{"formula": "interstitial H near the interface of amorphous La2O3 on amorphous SiO2", "case": "1.8 Å into the amorphous La2O3 from interface 2, bonded to 1 O at charge +1, bonded to 3 La at charge -1", "xc": "r2SCAN", "remark": "one site in one model; a metastable level in HSE06; includes a wider rearrangement of the stack; the H stays a proton, with its electrons on the stack's own atoms; not converged with the cell's size; the same calculation in HSE06 missed its lab check", "transition level above valence band of amorphous La2O3 (+1/0) [eV]": 3.37}